A pair made of C at the N position and P at the Si position (CN–PSi) in beta-N4Si3 (charge -1, spin 1/2, on the N site with 3 Si at a mean 1.74 Å, about Cs symmetry, nucleus: Si with 4 N at 1.71 to 1.75 Å, 2.91 Å from the atom with the most spin, mean of 2 alike) was studied in PBEsol on HSE06 geometries (remark: this charge is never the stable one; the isotropic part lacks core polarization), where its ²⁹Si isotropic hf coupling (A_xx + A_yy + A_zz)/3 equals -17.5 MHz and its ²⁹Si anisotropic hyperfine parameter b (with A∥ = a + 2b) equals -0.35 MHz.
Within r2SCAN on HSE06 geometries, a pair made of substitutional Al and a vacancy (AlSi–VSi) in Si (charge -1, spin 1, about D3d symmetry, nucleus: Si with 4 Si at 2.34 to 2.36 Å, 2.35 Å from the atom with the most spin, mean of 12 alike) (remark: the ground state is unsure; the isotropic part lacks core polarization) is found to have a ²⁹Si isotropic hf coupling (A_xx + A_yy + A_zz)/3 of -2.23 MHz and a ²⁹Si anisotropic hyperfine parameter b (with A∥ = a + 2b) of -1.23 MHz.
Within HSE06, a pair made of interstitial O and interstitial O (O_{i}–O_{i}) in 4H-CSi (4H polytype, charge -1, spin 1/2, about C1 symmetry, nucleus: Si with 4 C at 1.86 to 1.90 Å, 1.86 Å from the atom with the most spin) (remark: this charge is never the stable one; the isotropic part lacks core polarization) is found to have a ²⁹Si isotropic hf coupling (A_xx + A_yy + A_zz)/3 of 14.2 MHz and a ²⁹Si anisotropic hyperfine parameter b (with A∥ = a + 2b) of -2.06 MHz.
Al on Si's site next to Ge on Si's site in alpha-quartz SiO2 in P3221 (charge 0, spin 1/2, about C1 symmetry, nucleus: Si with 4 O at 1.59 to 1.62 Å, 3.5 Å from the atom with the most spin) was studied in HSE06 (remark: HSE06, which gave the structure, may spread the hole too far; the isotropic part lacks core polarization), where its ²⁹Si isotropic hf coupling (A_xx + A_yy + A_zz)/3 equals 2.41 MHz and its ²⁹Si anisotropic hyperfine parameter b (with A∥ = a + 2b) equals -0.32 MHz.